Computed values

Formula & Symmetry & System & Functional & Remark & Cell spin magnetic moment [Bohr magnetons] & Maximum local spin moment [Bohr magnetons] \\
\hline
ZnV$_2$O$_6$ & No. 5 & hafnium on the vanadium site (Hf$_{\mathrm{V}}$), site fraction 1/8 & PBE+U & - & 0.998 & 0.395 \\
KYS2 & R-3m & P substituting for S, 1 in 26 & DFT (PBE) & - & 1 & 0.399 \\
ordered Mg$_{0.75}$Zn$_{0.25}$O & No. 65 & antimony on the magnesium site (Sb$_{\mathrm{Mg}}$) (site 1 of 2), biaxially strained by -1% in the (001) plane ({110} in cubic notation), 16.7% replaced by antimony & BLYP & doubtful & 0.002 & 0.001 \\
GaAl$_5$N$_6$ & No. 146 & carbon on the nitrogen site (C$_{\mathrm{N}}$) (site 4 of 4), 16.7% C substitution & DFT (PBEsol) & - & 0.991 & 0.295 \\
ordered GaP$_{0.5}$Sb$_{0.5}$ & No. 115 & neutral gallium-on-phosphorus antisite defect (Ga$_{\mathrm{P}}$), 32-site supercell & DFT (PBE) & doubtful & 0.295 & 0.037 \\
r-BN & - & neutral boron vacancy (V$_{\mathrm{B}}$), 50-site supercell & rVV10 & - & 3 & 0.394 \\
Cd$_2$Zn$_2$S$_3$Te & No. 156 & antimony on the tellurium site (Sb$_{\mathrm{Te}}$), site fraction 1/4 & DFT (PBEsol) & doubtful: the moment doesn't fit the electron count, so bands are partly filled on this k-mesh & 0.658 & 0.259 \\
Hf$_2$ZrTiO$_8$ & No. 6 & chlorine on the oxygen site (Cl$_{\mathrm{O}}$) (site 1 of 8), site fraction 1/16 & DFT-LDA & - & 1 & 0.107 \\
SnSi$_2$CGe$_2$ & No. 156 & bismuth on the tin site (Bi$_{\mathrm{Sn}}$), site fraction 1/4 & DFT-LDA & doubtful: the moment doesn't fit the electron count, so bands are partly filled on this k-mesh & 0.578 & 0.063 \\
BiSbSe$_2$ & No. 156 & neutral selenium-on-bismuth antisite defect (Se$_{\mathrm{Bi}}$) (site 2 of 3), 36-site supercell & PBE+D3(BJ) & doubtful & 0.333 & 0.065 \\
MoO$_3$ & - & tantalum on the molybdenum site (Ta$_{\mathrm{Mo}}$) in a sheet, 12.5% Ta substitution & DFT (PBEsol) & - & 1 & 0.541 \\
O3-type NaCrS$_2$ & No. 166 & bromine on the sulfur site (Br$_{\mathrm{S}}$), site fraction 1/14 & AM05 & - & 22 & 3.290 \\
HfTi$_2$VO$_8$ & No. 10 & neutral interstitial lithium atom (Li$_{\mathrm{i}}$), 24-site supercell & DFT (PBEsol) & - & 3 & 1.351 \\
W3MoS8 & P-6m2 & Sc substituting for Mo, 1 in 4 & rVV10 & doubtful: the moment doesn't fit the electron count, so bands are partly filled on this k-mesh & 1.128 & 0.179 \\
YLuCl6 & P-6 & neutral Cl vacancy (next to 8 Cl, 2 Lu and 1 Y), 24-atom cell & DFT (PBE) & - & 1 & 0.350 \\
LiBr & I4/mmm & neutral Br vacancy, under +2% of biaxial strain in the (001) plane, 32-atom cell & DFT (r2SCAN) & - & 1 & 0.018 \\